DFT results

r2SCAN+rVV10 predicts that Ga2Mg2S5 [No. 164] has a crystallographic density D_x of 3.22 g/cc, an energy above the convex hull of competing phases of 8 meV per atom and a cohesive energy per atom of 4.00 eV/atom. DFT (r2SCAN) gives Co2Gd2Zn [No. 71] a crystallographic density D_x of 8.82 g/cc, an energy above the convex hull of competing phases of 57 meV per atom, a cohesive energy per atom of 3.93 eV/atom and an electronic DOS g(E_F) of 0.75 per eV per atom. r2SCAN+U predicts that BaMn2O4 [No. 11] has a crystallographic density D_x of 5.29 g/cc and an energy above the convex hull of competing phases of 11 meV per atom. DFT (r2SCAN) predicts that As7Au3Sn [No. 11] has a crystallographic density D_x of 8.14 g/cc, an energy above the convex hull of competing phases of 1 meV per atom, a cohesive energy per atom of 3.08 eV/atom and an electronic DOS g(E_F) of 0.10 per eV per atom. DFT (r2SCAN) gives O6PdSr4 [No. 167] a crystallographic density D_x of 5.65 g/cc, an energy above the convex hull of competing phases of -28 meV per atom and a cohesive energy per atom of 5.02 eV/atom. r2SCAN+U predicts that Bi2Fe2H2O10Zn [No. 14] has a crystallographic density D_x of 6.06 g/cc and an energy above the convex hull of competing phases of 173 meV per atom. r2SCAN+rVV10 gives AgCdGaTe3 [No. 20] a crystallographic density D_x of 5.90 g/cc, an energy above the convex hull of competing phases of 8 meV per atom and a cohesive energy per atom of 2.87 eV/atom. DFT (r2SCAN) predicts that hexaindium heptasulfide [No. 11] has a crystallographic density D_x of 4.98 g/cc, an energy above the convex hull of competing phases of 23 meV per atom and a cohesive energy per atom of 3.40 eV/atom. DFT (r2SCAN) predicts that BaSe4Tb2 [No. 62] has a crystallographic density D_x of 6.24 g/cc and an energy above the convex hull of competing phases of -61 meV per atom. DFT (r2SCAN) gives AlCsO8Se2 [No. 147] a crystallographic density D_x of 3.86 g/cc, an energy above the convex hull of competing phases of -48 meV per atom and a cohesive energy per atom of 4.18 eV/atom. r2SCAN+rVV10 gives CsKAg2Te2 [P-3m1] a crystallographic density D_x of 5.30 g/cc, an energy above the convex hull of competing phases of -1 meV per atom and a cohesive energy per atom of 2.93 eV/atom. r2SCAN+rVV10 predicts that GaMg2N4Sb [No. 31] has a crystallographic density D_x of 4.82 g/cc, an energy above the convex hull of competing phases of 22 meV per atom and a cohesive energy per atom of 4.19 eV/atom.